Relaxed structures from a DFT study of SiH2Cl adsorbed on Si-terminated NbSi2(10-12) precovered with 16.9 Nb per nm²

They can include metastable forms and reference structures, such as a clean host or a free molecule. Learned potentials proposed many of the starting structures, and made any amorphous part.

A slab (ClH2Nb53Si61), relaxed in rev-vdW-DF2 with the first 45 atoms held:
117
Lattice="14.3393 0 0 -4.658 10.7008 0 0 0 27.5" pbc="T T F"
Si 10.837 1.617 6
Si 6.56 2.243 6.037
Si -0.275 5.184 6
Si 9.787 5.81 6.037
Si 2.952 8.751 6
Si -1.325 9.377 6.037
Si 13.782 0.504 6.487
Si 2.67 4.071 6.487
Si 5.897 7.638 6.487
Nb 8.364 0.541 6.881
Si 4.105 1.081 6.863
Nb 11.592 4.108 6.881
Si 7.332 4.648 6.863
Nb 0.479 7.674 6.881
Si 10.559 8.215 6.863
Nb 0.284 2.986 7.313
Nb 3.511 6.553 7.313
Nb 6.738 10.12 7.313
Nb 1.702 0.082 7.744
Nb 4.929 3.648 7.744
Nb 8.156 7.215 7.744
Si 9.119 3.031 7.763
Si -1.993 6.598 7.763
Si 1.234 10.165 7.763
Si 12.238 1.901 8.138
Si 1.126 5.468 8.138
Si 4.353 9.035 8.138
Si 6.803 2.023 8.588
Si 2.526 2.649 8.626
Si 10.03 5.59 8.588
Si 5.753 6.216 8.626
Si -1.082 9.157 8.588
Si 8.981 9.783 8.626
Si 9.748 0.911 9.076
Si -1.364 4.478 9.076
Si 1.863 8.045 9.076
Nb 4.331 0.947 9.47
Si 0.071 1.487 9.451
Nb 7.558 4.514 9.47
Si 3.298 5.054 9.451
Nb 10.785 8.081 9.47
Si 6.525 8.621 9.451
Nb 10.589 3.393 9.901
Nb -0.523 6.96 9.901
Nb 2.704 10.526 9.901
Nb 12.002 0.468 10.34
Si 5.074 3.435 10.345
Nb 0.901 4.043 10.354
Si 8.302 6.994 10.363
Nb 4.12 7.599 10.367
Si -2.803 10.559 10.394
Si 8.207 2.308 10.672
Si 11.416 5.882 10.691
Si 0.306 9.436 10.691
Si 2.758 2.394 11.214
Si 12.87 2.993 11.17
Si 6.006 5.976 11.225
Si 1.726 6.593 11.204
Si 9.221 9.532 11.2
Si 4.979 10.109 11.188
Si 5.745 1.281 11.583
Si 8.948 4.804 11.628
Si -2.186 8.393 11.65
Si 10.323 1.943 12.022
Si -0.794 5.527 12.023
Si 2.432 9.083 12.043
Nb 3.526 4.906 12.105
Nb 0.298 1.308 12.179
Nb 6.775 8.472 12.18
Nb 6.601 3.714 12.439
Nb 3.413 0.201 12.476
Nb 9.784 7.239 12.514
Nb 8.025 0.851 12.769
Nb 11.233 4.401 12.763
Nb 0.095 8.045 12.84
Si 12.141 0.356 12.911
Si 1.01 3.885 12.946
Si 4.222 7.437 12.976
Si 3.914 2.713 13.427
Si 7.091 6.244 13.565
Si 9.698 9.668 13.611
Si 12.926 2.891 13.739
Si 1.786 6.436 13.78
Si 4.925 9.914 13.811
Nb 5.793 1.107 14.194
Nb 8.974 4.676 14.299
Nb -2.365 8.381 14.268
Nb -0.622 5.431 14.538
Nb 10.434 1.806 14.564
Nb 2.502 8.992 14.6
Nb 1.822 0.434 14.741
Si 7.73 2.593 14.726
Si 11.011 6.1 14.7
Si -0.326 9.837 14.777
Nb 5.509 4.302 14.891
Nb 2.489 4.303 15.021
Nb 5.646 7.761 15.077
Nb 13.422 0.907 15.182
Nb 8.909 7.671 15.195
Nb 7.012 9.868 15.164
Nb 0.453 2.966 15.496
Nb 3.605 6.477 15.606
Nb 11.662 3.904 15.937
Nb 0.446 7.66 15.941
Nb 8.321 0.397 15.972
Nb 3.873 1.705 15.953
Nb 7.267 5.536 16.327
Nb -1.965 6.833 16.706
Nb 9.147 3.1 16.816
Nb 1.109 10.307 16.832
Nb 6.275 2.373 16.869
Nb -1.814 9.552 16.923
Nb 9.72 5.832 17.092
H 9.58 7.149 18.695
Si -3.213 7.57 18.802
Cl -3.466 9.879 18.804
H -3.084 7.511 20.295

A slab (ClH2Nb53Si61), relaxed in rev-vdW-DF2 with the first 45 atoms held:
117
Lattice="14.3393 0 0 -4.658 10.7008 0 0 0 27.5" pbc="T T F"
Si 10.837 1.617 6
Si 6.56 2.243 6.037
Si -0.275 5.184 6
Si 9.787 5.81 6.037
Si 2.952 8.751 6
Si -1.325 9.377 6.037
Si 13.782 0.504 6.487
Si 2.67 4.071 6.487
Si 5.897 7.638 6.487
Nb 8.364 0.541 6.881
Si 4.105 1.081 6.863
Nb 11.592 4.108 6.881
Si 7.332 4.648 6.863
Nb 0.479 7.674 6.881
Si 10.559 8.215 6.863
Nb 0.284 2.986 7.313
Nb 3.511 6.553 7.313
Nb 6.738 10.12 7.313
Nb 1.702 0.082 7.744
Nb 4.929 3.648 7.744
Nb 8.156 7.215 7.744
Si 9.119 3.031 7.763
Si -1.993 6.598 7.763
Si 1.234 10.165 7.763
Si 12.238 1.901 8.138
Si 1.126 5.468 8.138
Si 4.353 9.035 8.138
Si 6.803 2.023 8.588
Si 2.526 2.649 8.626
Si 10.03 5.59 8.588
Si 5.753 6.216 8.626
Si -1.082 9.157 8.588
Si 8.981 9.783 8.626
Si 9.748 0.911 9.076
Si -1.364 4.478 9.076
Si 1.863 8.045 9.076
Nb 4.331 0.947 9.47
Si 0.071 1.487 9.451
Nb 7.558 4.514 9.47
Si 3.298 5.054 9.451
Nb 10.785 8.081 9.47
Si 6.525 8.621 9.451
Nb 10.589 3.393 9.901
Nb -0.523 6.96 9.901
Nb 2.704 10.526 9.901
Nb 11.998 0.471 10.317
Nb 0.903 4.028 10.338
Si 5.082 3.428 10.364
Si 8.298 6.986 10.365
Nb 4.126 7.613 10.359
Si -2.775 10.574 10.37
Si 8.162 2.311 10.71
Si 11.437 5.846 10.713
Si 0.295 9.45 10.734
Si 2.775 2.414 11.245
Si 12.839 3.037 11.161
Si 1.775 6.54 11.179
Si 9.221 9.537 11.184
Si 4.973 10.15 11.188
Si 6.024 6.016 11.254
Si 5.689 1.245 11.678
Si 8.954 4.823 11.662
Si -2.152 8.437 11.656
Nb 0.275 1.351 11.994
Si 10.304 1.918 11.968
Si -0.774 5.416 12.028
Si 2.437 9.049 12.029
Nb 3.602 4.95 12.161
Nb 6.8 8.498 12.156
Nb 9.894 7.279 12.373
Nb 6.58 3.739 12.495
Nb 3.28 0.181 12.608
Nb 0.114 7.844 12.743
Nb 7.999 0.823 12.807
Si 12.123 0.433 12.868
Nb 11.265 4.33 12.851
Si 1.024 3.793 12.961
Si 4.398 7.558 12.969
Si -4.141 9.892 13.444
Si 3.805 2.754 13.54
Si 6.619 6.338 13.79
Si 1.827 6.394 13.838
Si 5.21 10.177 13.845
Si 13.115 2.768 14.036
Nb 8.814 4.934 14.317
Nb -2.174 8.46 14.342
Nb 5.695 1.206 14.358
Si 0.14 9.629 14.419
Nb 10.466 2.031 14.503
Nb 1.432 1.555 14.624
Nb -0.67 5.379 14.606
Si 11.005 6.246 14.609
Nb 8.668 7.958 14.611
Nb 2.655 8.951 14.573
Si 7.79 2.626 14.658
Nb 5.562 4.149 15.054
Nb 2.296 4.291 15.12
Nb 13.121 0.323 15.206
Nb 4.02 6.462 15.23
Nb 5.843 8.4 15.425
Nb 8.369 0.411 15.949
Nb 0.469 7.594 15.898
Nb 11.431 4.094 16.027
Nb 3.808 2.098 16.164
Nb 0.109 2.912 16.275
Nb -1.472 10.155 16.271
Nb 7.123 6.02 16.434
Nb 10.984 0.589 16.695
Nb -1.884 6.796 16.694
H 5.242 7.019 16.74
Nb 8.898 3.546 16.779
Nb 9.613 6.606 16.841
Nb 1.082 10.277 16.773
Si 7.92 8.935 16.879
Nb 6.376 2.344 16.977
H 8.815 8.167 18.016
Cl 10.952 2.666 18.215

A slab (ClH2Nb53Si61), relaxed in rev-vdW-DF2 with the first 45 atoms held:
117
Lattice="14.3393 0 0 -4.658 10.7008 0 0 0 27.5" pbc="T T F"
Si 10.837 1.617 6
Si 6.56 2.243 6.037
Si -0.275 5.184 6
Si 9.787 5.81 6.037
Si 2.952 8.751 6
Si -1.325 9.377 6.037
Si 13.782 0.504 6.487
Si 2.67 4.071 6.487
Si 5.897 7.638 6.487
Nb 8.364 0.541 6.881
Si 4.105 1.081 6.863
Nb 11.592 4.108 6.881
Si 7.332 4.648 6.863
Nb 0.479 7.674 6.881
Si 10.559 8.215 6.863
Nb 0.284 2.986 7.313
Nb 3.511 6.553 7.313
Nb 6.738 10.12 7.313
Nb 1.702 0.082 7.744
Nb 4.929 3.648 7.744
Nb 8.156 7.215 7.744
Si 9.119 3.031 7.763
Si -1.993 6.598 7.763
Si 1.234 10.165 7.763
Si 12.238 1.901 8.138
Si 1.126 5.468 8.138
Si 4.353 9.035 8.138
Si 6.803 2.023 8.588
Si 2.526 2.649 8.626
Si 10.03 5.59 8.588
Si 5.753 6.216 8.626
Si -1.082 9.157 8.588
Si 8.981 9.783 8.626
Si 9.748 0.911 9.076
Si -1.364 4.478 9.076
Si 1.863 8.045 9.076
Nb 4.331 0.947 9.47
Si 0.071 1.487 9.451
Nb 7.558 4.514 9.47
Si 3.298 5.054 9.451
Nb 10.785 8.081 9.47
Si 6.525 8.621 9.451
Nb 10.589 3.393 9.901
Nb -0.523 6.96 9.901
Nb 2.704 10.526 9.901
Si -2.818 10.553 10.348
Nb 12.008 0.468 10.363
Si 5.08 3.43 10.357
Nb 0.896 4.038 10.357
Si 8.299 6.999 10.355
Nb 4.127 7.601 10.365
Si 8.199 2.307 10.694
Si 11.419 5.88 10.694
Si 0.311 9.439 10.69
Si 2.779 2.42 11.208
Si 12.852 3.007 11.185
Si 6.009 5.977 11.223
Si 1.742 6.573 11.182
Si 9.226 9.529 11.207
Si 4.963 10.143 11.207
Si 5.719 1.263 11.643
Si 8.959 4.823 11.617
Si -2.185 8.384 11.666
Si 10.327 1.946 12.041
Si -0.787 5.507 12.023
Si 2.439 9.079 12.024
Nb 0.296 1.339 12.12
Nb 3.529 4.904 12.12
Nb 6.767 8.465 12.141
Nb 3.355 0.177 12.43
Nb 6.604 3.731 12.443
Nb 9.789 7.284 12.484
Nb 8.001 0.88 12.818
Nb 11.243 4.413 12.792
Nb 0.109 7.978 12.786
Si 12.12 0.311 12.96
Si 1.003 3.869 12.962
Si 4.24 7.442 12.974
Si 3.78 2.705 13.528
Si 7.11 6.289 13.544
Si -4.075 9.824 13.46
Si 12.902 2.832 13.785
Si 1.795 6.418 13.757
Si 4.997 9.972 13.795
Nb 5.709 1.233 14.324
Nb 8.989 4.732 14.274
Nb -2.184 8.357 14.355
Nb 2.527 8.99 14.548
Nb 10.452 1.865 14.587
Nb -0.675 5.445 14.557
Si -0.114 9.767 14.647
Si 10.99 6.191 14.704
Si 7.724 2.666 14.792
Nb 5.439 4.4 14.845
Nb 2.294 0.749 14.863
Nb 8.857 7.908 15.004
Nb 13.569 0.708 15.052
Nb 2.386 4.328 15.081
Nb 5.681 7.847 15.068
Nb 0.411 2.9 15.54
Nb 6.905 10.021 15.488
Nb 3.627 6.492 15.551
Nb 0.532 7.61 15.94
Nb 8.358 0.401 15.956
Nb 11.619 3.991 15.959
Nb 3.973 2.145 16.288
Nb 7.286 5.562 16.269
Nb -1.871 6.699 16.752
Nb -1.566 9.465 16.785
Nb 1.18 10.332 16.805
Nb 9.221 3.139 16.913
Nb 9.68 5.934 16.949
Nb 6.363 2.486 17.022
Si 8.193 1.167 18.418
H 9.201 2.433 18.765
H 6.807 1.898 18.863
Cl 8.485 0.181 20.249

A slab (ClH2Nb53Si61), relaxed in rev-vdW-DF2 with the first 45 atoms held:
117
Lattice="14.3393 0 0 -4.658 10.7008 0 0 0 27.5" pbc="T T F"
Si 10.837 1.617 6
Si 6.56 2.243 6.037
Si -0.275 5.184 6
Si 9.787 5.81 6.037
Si 2.952 8.751 6
Si -1.325 9.377 6.037
Si 13.782 0.504 6.487
Si 2.67 4.071 6.487
Si 5.897 7.638 6.487
Nb 8.364 0.541 6.881
Si 4.105 1.081 6.863
Nb 11.592 4.108 6.881
Si 7.332 4.648 6.863
Nb 0.479 7.674 6.881
Si 10.559 8.215 6.863
Nb 0.284 2.986 7.313
Nb 3.511 6.553 7.313
Nb 6.738 10.12 7.313
Nb 1.702 0.082 7.744
Nb 4.929 3.648 7.744
Nb 8.156 7.215 7.744
Si 9.119 3.031 7.763
Si -1.993 6.598 7.763
Si 1.234 10.165 7.763
Si 12.238 1.901 8.138
Si 1.126 5.468 8.138
Si 4.353 9.035 8.138
Si 6.803 2.023 8.588
Si 2.526 2.649 8.626
Si 10.03 5.59 8.588
Si 5.753 6.216 8.626
Si -1.082 9.157 8.588
Si 8.981 9.783 8.626
Si 9.748 0.911 9.076
Si -1.364 4.478 9.076
Si 1.863 8.045 9.076
Nb 4.331 0.947 9.47
Si 0.071 1.487 9.451
Nb 7.558 4.514 9.47
Si 3.298 5.054 9.451
Nb 10.785 8.081 9.47
Si 6.525 8.621 9.451
Nb 10.589 3.393 9.901
Nb -0.523 6.96 9.901
Nb 2.704 10.526 9.901
Nb 12.005 0.462 10.344
Nb 0.899 4.026 10.299
Si 5.088 3.414 10.354
Si 8.328 6.995 10.359
Nb 4.12 7.604 10.352
Si -2.779 10.561 10.383
Si 8.199 2.304 10.742
Si 11.401 5.874 10.745
Si 0.294 9.458 10.747
Si 2.769 2.407 11.229
Si 12.842 3.003 11.152
Si 6.014 5.993 11.199
Si 1.751 6.579 11.152
Si 9.23 9.553 11.23
Si 4.961 10.152 11.189
Si 8.985 4.826 11.65
Si 5.709 1.259 11.691
Si -2.204 8.416 11.731
Nb 0.297 1.369 12.022
Si 10.365 1.862 12.018
Si -0.777 5.425 11.966
Si 2.474 9.01 12.017
Nb 3.565 4.934 12.055
Nb 6.772 8.484 12.072
Nb 6.579 3.767 12.45
Nb 9.767 7.327 12.52
Nb 3.265 0.219 12.642
Nb 8.013 0.781 12.839
Si 1.065 3.86 12.844
Nb 11.3 4.29 12.825
Nb 0.097 7.88 12.76
Si 12.16 0.193 13.009
Si 4.304 7.327 13.043
Si 3.808 2.803 13.544
Si 7.047 6.334 13.507
Si -4.044 9.944 13.52
Si 1.958 6.524 13.776
Si 5.255 10.035 13.878
Si -1.165 2.837 14.02
Nb 9.023 4.928 14.307
Nb 5.745 1.377 14.399
Si 0.184 9.745 14.391
Nb -0.522 5.468 14.497
Si 11.236 6.214 14.524
Nb -2.121 8.51 14.516
Nb 1.469 1.736 14.626
Nb 10.538 1.865 14.577
Si 7.888 2.721 14.576
Nb 2.672 9.02 14.565
Nb 5.383 4.63 14.847
Nb 8.357 8.394 14.752
Nb 2.294 4.394 15.05
Nb 5.647 7.904 15.166
Nb 13.354 0.6 15.256
Nb 8.433 0.533 15.932
Nb 11.609 4.018 15.945
Nb 0.424 7.658 15.891
Nb 3.442 6.644 16.042
Nb 3.207 0.01 16.056
Nb 6.713 10.217 16.247
Nb 7.278 5.834 16.311
Nb 3.944 2.492 16.36
Nb 0.049 3.512 16.465
Nb 9.717 6.298 16.633
Nb 1.126 10.475 16.704
Nb 9.068 3.331 16.802
Nb -1.821 6.324 16.78
Nb 6.632 2.634 16.877
Si 2.375 4.339 17.513
H 3.418 3.336 18.225
H 1.019 4.131 18.313
Cl 3.116 6.233 18.54

A slab (ClH2Nb53Si61), relaxed in rev-vdW-DF2 with the first 45 atoms held:
117
Lattice="14.3393 0 0 -4.658 10.7008 0 0 0 27.5" pbc="T T F"
Si 10.837 1.617 6
Si 6.56 2.243 6.037
Si -0.275 5.184 6
Si 9.787 5.81 6.037
Si 2.952 8.751 6
Si -1.325 9.377 6.037
Si 13.782 0.504 6.487
Si 2.67 4.071 6.487
Si 5.897 7.638 6.487
Nb 8.364 0.541 6.881
Si 4.105 1.081 6.863
Nb 11.592 4.108 6.881
Si 7.332 4.648 6.863
Nb 0.479 7.674 6.881
Si 10.559 8.215 6.863
Nb 0.284 2.986 7.313
Nb 3.511 6.553 7.313
Nb 6.738 10.12 7.313
Nb 1.702 0.082 7.744
Nb 4.929 3.648 7.744
Nb 8.156 7.215 7.744
Si 9.119 3.031 7.763
Si -1.993 6.598 7.763
Si 1.234 10.165 7.763
Si 12.238 1.901 8.138
Si 1.126 5.468 8.138
Si 4.353 9.035 8.138
Si 6.803 2.023 8.588
Si 2.526 2.649 8.626
Si 10.03 5.59 8.588
Si 5.753 6.216 8.626
Si -1.082 9.157 8.588
Si 8.981 9.783 8.626
Si 9.748 0.911 9.076
Si -1.364 4.478 9.076
Si 1.863 8.045 9.076
Nb 4.331 0.947 9.47
Si 0.071 1.487 9.451
Nb 7.558 4.514 9.47
Si 3.298 5.054 9.451
Nb 10.785 8.081 9.47
Si 6.525 8.621 9.451
Nb 10.589 3.393 9.901
Nb -0.523 6.96 9.901
Nb 2.704 10.526 9.901
Nb 11.999 0.478 10.322
Si 8.295 6.992 10.339
Si 5.086 3.441 10.415
Nb 0.892 4.037 10.363
Nb 4.127 7.609 10.357
Si -2.808 10.558 10.377
Si 8.185 2.303 10.702
Si 11.426 5.874 10.684
Si 0.317 9.436 10.682
Si 9.224 9.538 11.139
Si 2.77 2.413 11.222
Si 12.861 2.978 11.186
Si 5.984 5.96 11.242
Si 1.759 6.56 11.195
Si 4.958 10.153 11.182
Si 5.742 1.272 11.618
Si 8.976 4.831 11.578
Si -2.195 8.368 11.652
Si 10.313 1.946 12.011
Si -0.796 5.527 12.034
Si 2.449 9.086 12.023
Nb 6.781 8.493 12.106
Nb 0.32 1.318 12.165
Nb 3.531 4.878 12.224
Nb 3.395 0.131 12.447
Nb 6.667 3.764 12.518
Nb 9.769 7.245 12.47
Nb 8.007 0.869 12.847
Nb 11.249 4.407 12.781
Nb 0.104 8.02 12.795
Si 12.061 0.324 12.887
Si 4.317 7.47 12.95
Si 1.022 3.92 12.988
Si 7.153 6.348 13.485
Si 9.759 9.638 13.472
Si 3.163 2.441 13.717
Si 1.751 6.432 13.742
Si 12.846 2.782 13.802
Si 5.143 10.021 13.836
Nb 5.623 1.199 14.232
Nb 8.997 4.666 14.182
Nb -2.293 8.327 14.295
Nb 2.588 8.993 14.537
Nb 10.41 1.857 14.565
Nb -0.715 5.404 14.574
Si 10.916 6.162 14.733
Si -0.217 9.761 14.725
Nb 1.803 0.202 14.785
Si 7.623 2.657 14.817
Nb 5.033 3.897 14.769
Nb 13.171 0.618 15.148
Nb 8.745 7.839 15.106
Nb 5.782 7.962 15.12
Nb 0.561 2.547 15.216
Nb 2.272 4.494 15.289
Nb 3.772 6.418 15.281
Nb 8.363 0.421 15.949
Nb 11.581 3.954 15.923
Nb 7.077 5.229 15.942
Nb 0.51 7.558 15.908
Nb 6.614 10.104 16.106
Nb 3.58 1.596 16.325
Nb -1.978 6.767 16.72
Nb 9.097 3.148 16.84
Nb 1.224 10.227 16.816
Nb 9.456 5.801 16.905
Nb 6.169 2.236 17.017
Nb -1.455 9.59 16.986
Cl 1.837 3.129 17.421
Si 4.593 0.824 18.659
H 5.475 2.206 18.847
H 4.161 0.851 20.101

A slab (Nb53Si60), relaxed in rev-vdW-DF2 with the first 45 atoms held:
113
Lattice="14.3393 0 0 -4.658 10.7008 0 0 0 27.5" pbc="T T F"
Si 10.837 1.617 6
Si 6.56 2.243 6.037
Si -0.275 5.184 6
Si 9.787 5.81 6.037
Si 2.952 8.751 6
Si -1.325 9.377 6.037
Si 13.782 0.504 6.487
Si 2.67 4.071 6.487
Si 5.897 7.638 6.487
Nb 8.364 0.541 6.881
Si 4.105 1.081 6.863
Nb 11.592 4.108 6.881
Si 7.332 4.648 6.863
Nb 0.479 7.674 6.881
Si 10.559 8.215 6.863
Nb 0.284 2.986 7.313
Nb 3.511 6.553 7.313
Nb 6.738 10.12 7.313
Nb 1.702 0.082 7.744
Nb 4.929 3.648 7.744
Nb 8.156 7.215 7.744
Si 9.119 3.031 7.763
Si -1.993 6.598 7.763
Si 1.234 10.165 7.763
Si 12.238 1.901 8.138
Si 1.126 5.468 8.138
Si 4.353 9.035 8.138
Si 6.803 2.023 8.588
Si 2.526 2.649 8.626
Si 10.03 5.59 8.588
Si 5.753 6.216 8.626
Si -1.082 9.157 8.588
Si 8.981 9.783 8.626
Si 9.748 0.911 9.076
Si -1.364 4.478 9.076
Si 1.863 8.045 9.076
Nb 4.331 0.947 9.47
Si 0.071 1.487 9.451
Nb 7.558 4.514 9.47
Si 3.298 5.054 9.451
Nb 10.785 8.081 9.47
Si 6.525 8.621 9.451
Nb 10.589 3.393 9.901
Nb -0.523 6.96 9.901
Nb 2.704 10.526 9.901
Nb 12.003 0.466 10.34
Si 5.073 3.435 10.342
Nb 0.898 4.046 10.353
Si 8.302 6.994 10.36
Nb 4.122 7.6 10.367
Si -2.803 10.559 10.398
Si 8.208 2.308 10.67
Si 11.422 5.883 10.687
Si 0.304 9.437 10.693
Si 2.749 2.393 11.215
Si 12.873 2.99 11.171
Si 6.009 5.979 11.221
Si 1.728 6.595 11.2
Si 9.224 9.533 11.201
Si 4.98 10.107 11.192
Si 5.75 1.28 11.577
Si 8.952 4.803 11.615
Si -2.188 8.393 11.652
Si 10.326 1.948 12.022
Si -0.785 5.522 12.032
Si 2.433 9.08 12.041
Nb 3.528 4.91 12.099
Nb 0.299 1.306 12.197
Nb 6.78 8.469 12.186
Nb 6.598 3.716 12.434
Nb 3.414 0.205 12.481
Nb 9.785 7.231 12.508
Nb 8.029 0.856 12.772
Nb 11.235 4.41 12.762
Nb 0.098 8.031 12.83
Si 12.14 0.358 12.91
Si 1.034 3.881 12.94
Si 4.214 7.438 12.981
Si 3.924 2.724 13.409
Si 7.073 6.226 13.567
Si 9.654 9.64 13.624
Si 12.916 2.882 13.729
Si 1.789 6.441 13.796
Si 4.922 9.908 13.814
Nb 5.799 1.118 14.178
Nb 8.974 4.656 14.268
Nb -2.36 8.361 14.27
Nb 10.438 1.795 14.563
Nb -0.671 5.455 14.568
Nb 2.501 8.997 14.596
Si 7.723 2.596 14.75
Si 10.997 6.096 14.716
Si -0.301 9.829 14.726
Nb 1.791 0.367 14.765
Nb 5.494 4.311 14.88
Nb 2.519 4.326 15.026
Nb 5.635 7.744 15.087
Nb 7.019 9.843 15.149
Nb 13.401 0.904 15.201
Nb 8.88 7.628 15.182
Nb 0.509 2.919 15.385
Nb 3.59 6.497 15.661
Nb 3.843 1.684 15.891
Nb 11.66 3.894 15.921
Nb 0.424 7.662 15.945
Nb 8.326 0.393 15.979
Nb 7.278 5.476 16.334
Nb -1.963 6.823 16.731
Nb 9.155 3.081 16.824
Nb -1.727 9.537 16.844
Nb 1.117 10.328 16.805
Nb 6.248 2.375 16.87
Nb 9.709 5.735 17.047
